{"compound": "thermal-mode ALD Mo on Mo(321) (precursor: MoF6, co-reactant: N2H4)", "system": "doses: 10 Pa for 2 s then 100 Pa for 10 s, with 5 s purges", "method": "a mean-field microkinetic model on rev-vdW-DF2 (worse than guessing on published processes)", "remark": "this model missed its lab check; every site acts as a step edge in the model; whether it grows is reversed if a metal atom can join or leave the film with one halogen; saturation is unsure, as dense layers rebuild the surface; by-products leave only because the model's crowding weakens their binding; self-limited growth", "net Mo GPC at 400 °C [atoms/nm²]": 0.21}